Q: What does unimolecular rate theory on ωB97M(2)//PBE0-D3(BJ) give for gaseous SiBr2 (10 Pa mixed with 100 Pa of N2) (remark: the same calculation in ωB97M-V missed its lab check on main-group rates)?
A: The log k upper limit (base 10, k in s⁻¹) for total one-step unimolecular decomposition at 100 °C is -40.3, the log k upper limit (base 10, k in s⁻¹) for total one-step unimolecular decomposition at 200 °C is -29.8, the log k upper limit (base 10, k in s⁻¹) for total one-step unimolecular decomposition at 300 °C is -23.0 and the log k upper limit (base 10, k in s⁻¹) for total one-step unimolecular decomposition at 400 °C is -18.2.